First-principles data

Q: What does DFT (r2SCAN) give for an O atom (bonded to 2 Ga and 1 Zn; 3.94 Å from the defect) at an O vacancy (charge +2; the missing O was bonded to 1 In, 1 Ga and 2 Zn; nearest metals Zn at 2.1 Å, Zn at 2.2 Å, Ga at 2.2 Å, In at 2.3 Å and Ga at 2.9 Å) in a-InGaZnO4 (cooling rate 3 K/ps) (remark: not checked against measurements; a learned potential made the glass; without the cell's charged background, about 0.2 eV higher per unit of positive charge; with the core hole its sign may differ)?
A: The initial-state O 1s core-level shift (CLS) from the mean O binding energy in the defect-free film is -0.35 eV and the initial-state oxygen 1s core-electron binding energy minus that of the same atom without the defect is 0.22 eV.